detailed balance with unit sticking on optB88-vdW//rev-vdW-DF2 run on Mo(C6H6)2 adsorbed on the Mo(321) surface (remark: the same calculation in rev-vdW-DF2 missed its lab check on binding energies) finished: common logarithm of the desorption rate coefficient k_des in s⁻¹ at 200 °C = -32.8, common logarithm of the desorption rate coefficient k_des in s⁻¹ at 300 °C = -24.1, common logarithm of the desorption rate coefficient k_des in s⁻¹ at 400 °C = -18.1